{"compound": "BaITe", "space_group": "C2/m, No. 12", "system": "gap: HSE06, wavelength: 589, thickness: 500", "method": "an independent-particle absorption spectrum (r2SCAN, shifted to HSE06's gap)", "theoretical height of the onset of absorption above the band gap [eV]": 0.04, "refractive index at 589 nm": 2.64, "birefringence at 589 nm": 0.580}
{"compound": "LuN6ScW2", "space_group": "Pc, No. 7", "system": "gap: HSE06, wavelength: 800, thickness: 500", "method": "an independent-particle absorption spectrum (r2SCAN+rVV10, shifted to HSE06's gap)", "theoretical height of the onset of absorption above the band gap [eV]": 0.09, "refractive index at 800 nm": 3.63, "birefringence at 800 nm": 0.200}